Calculated properties

An arsenic substitutional on germanium in MnGaGe (#129) (1 of 8 replaced) was studied in r²SCAN, where its density of states within about 0.4 eV of the Fermi level equals 0.440 states/eV per atom, its spin polarisation near the Fermi level equals -25.01 %, its net spin moment of the cell equals 25.54 μB and its largest spin moment on one atom equals 3.421 μB.
Within r²SCAN, neutral zinc on the magnesium site in MgCdZn2O4 (#111) (32-site supercell, all Δμ = 0 relative to the elemental phases) is found to have a defect formation energy of 2.45 eV.
BaSrMgS2I2 (#107) was studied in PBEsol+D3, where its mean electron mass equals 0.41 m_e.
Within r²SCAN, the (111) surface of UN2 (Fm-3m) (18.1 Å film) is found to have a surface energy of 1.20 J/m2.
A (11-20)-oriented film of Hf4InC2Sb (~8 Å thick, indexed on the ordered crystal's axes, outermost Sb replaced by P) was studied in HSE, where its calculated band gap equals 0.00 eV.
Within HSE, the (110) surface of Au3Sn2Bi2 (C2/m) (4.0 Å film) (remark: doubtful) is found to have a density of states within about 0.2 eV of the Fermi level of 0.309 states/eV per atom.
FrCrSe2 (11-20) (#160) (film thickness 3.9 Å) was studied in r²SCAN+SOC, where its net moment equals 0.75 μB/atom.
Within GGA-PBEsol, In8Al2As8BiSb (#6) is found to have a volume of 28.7 Å³/atom.